When InAgO in P4/mmm is calculated with AM05, the D(E) averaged from about 0.2 eV below to about 0.2 eV above EF is 0.184 states/eV per atom and the average Fermi velocity is 6.456 10⁵ m/s.

We ran WC on zirconium nitride in P6₃/mmc ((112̄0) biaxial strain, ε = -1.5%) (remark: doubtful) and found that its average Fermi velocity is 4.796 10⁵ m/s.

When Sn₂GeSiO₈ in P1 is calculated with PBEsol, the atomic volume is 10.3 Å³ per atom.

When ordered Hf₀.₅Ti₀.₅O₂ in Pmmm ([010] axis strained uniaxially by -0.75%) is calculated with r2SCAN, the d_max from O to its first coordination shell is 2.070 Å and the average transverse strain is 0.103 %.

When SnSi3C4 in Amm2 (+1.5% uniaxial strain along [001]) is calculated with PET-OMat-S (machine-learned potential), the energy relative to the unstrained structure is 2.163 meV/atom and the uniaxial stress (+ tensile, − compressive) is 3.914 GPa.

We ran r2SCAN on SnSi11 in C222 and found that its atomic volume is 16.3 Å³ per atom.

We ran MACE-MPA-0 (machine-learned potential) on rutile tin dioxide ((001) biaxial strain, ε = +1%) and found that its energy relative to the unstrained structure is 2.015 meV/atom and its average in-plane stress (tensile positive) is 2.545 GPa.

We ran rVV10 on CrNbS₄ in P6̄m2 (P = 8 GPa) (remark: doubtful; without LO-TO splitting) and found that its ω_max(Γ) is 456 cm^-1.

We ran MACE-MPA-0 (machine-learned potential) on GeSSe in I2₁2₁2₁ (remark: without LO-TO splitting) and found that its ω_max(Γ) is 337 cm^-1.

When NiMn₂S₄ in Fd3̄m is calculated with PBE, the magnetic moment per atom is 0.72 μB/atom.

When tau-Ti₃Co₂₀B₆ is calculated with PBE, the ΔHf is -0.34 eV/atom.

When ordered HfS₁.₅Se₀.₅ in P3m1 is calculated with rev-vdW-DF2, the atomic volume is 23.0 Å³ per atom.